DFT results

compound & symmetry & case & theory & result \\
\hline
Li$_2$Se (lithium selenide) & Fm$\bar{3}$m, No. 225 & under 4 GPa pressure & GLLB-SC & calculated E$_g$ (direct) 6.133 eV \\
Ge$_2$BiSb$_3$Te$_8$ & R3m, No. 160 & - & rev-vdW-DF2 & cell length a 4.301 Å; unit-cell edge length c 82.63 Å; density 6.550 g/cm^3; mean nearest-neighbour distance 3.007 Å \\
CuCo$_2$GaO$_4$ (copper cobalt gallium oxide) & C2/m, No. 12 & (100) plane strained biaxially by +1.6% & PET-MAD-S 1.6 (machine-learned potential) & strain energy per atom 5.746 meV per atom; mean in-plane normal stress in the tension-positive convention 5.492 GPa \\
Sc$_2$GaAlO$_6$ (scandium gallium aluminum oxide) & R3, No. 146 & - & SevenNet-0+D3(BJ) (machine-learned potential) & heat of formation -3.05 eV per atom \\